First-principles data

- Ti2Nb2WRu3 (P4mm), P4mm atomic arrangement with 17% mixed pairs: DFT (PBEsol) density of states within about 0.4 eV of the Fermi energy 0.649 states/eV per atom
- Mg3Zr2TaZn3Sn3 (P-1), P-1 atomic arrangement with 67% mixed pairs: r2SCAN+rVV10 density of states within about 0.4 eV of the Fermi energy 0.416 states/eV per atom
- HfZrVTe6 (Cm), (001)-layered antiferromagnetic order: rVV10 density of states within about 0.4 eV of the Fermi energy 0.534 states/eV per atom, maximum local spin moment 1.648 μB
- Nb11W (Immm), +0.75% axial strain in the [010] direction: hybrid DFT (HSE06) density of states within about 0.4 eV of the Fermi energy 1.107 states/eV per atom
- HfZrSbAs (P-6m2): DFT (r2SCAN) density of states within about 0.4 eV of the Fermi energy 0.287 states/eV per atom
- MgZr2Pt9 (P4/mmm), (110)-plane biaxial strain: +2%, cell clamped out of plane: DFT (r2SCAN) density of states within about 0.4 eV of the Fermi energy 0.554 states/eV per atom, elastic strain energy 19.73 meV per atom, average in-plane stress (σxx + σyy)/2 (tensile > 0) 9.332 GPa
- KBaMo6Se6 (P-6): optB88-vdW density of states within about 0.4 eV of the Fermi energy 0.304 states/eV per atom
- TaNb2MoCo8 (P3m1): DFT (PBEsol) density of states within about 0.4 eV of the Fermi energy 1.490 states/eV per atom, spin polarisation of the electronic states near the Fermi level -4.60 %, G_VRH 110.8 GPa, modulus of elasticity (Hill average) 290.7 GPa, C11 427.0 GPa, C12 154.6 GPa
- FePdSb (P4/nmm), spin spiral with a rotation angle of 90°: DFT (PBEsol) density of states within about 0.4 eV of the Fermi energy 0.855 states/eV per atom, maximum local spin moment 2.333 μB, energy relative to the FM-initialized state 57.13 meV per Fe atom
- NbPdSi (Pnma): HSE12 density of states within about 0.4 eV of the Fermi energy 0.379 states/eV per atom
- Y4Co2Sn5 (C2/m): DFT (r2SCAN) density of states within about 0.4 eV of the Fermi energy 0.599 states/eV per atom
- ScCu7O12 (Im-3): DFT (PBEsol) density of states within about 0.4 eV of the Fermi energy 0.433 states/eV per atom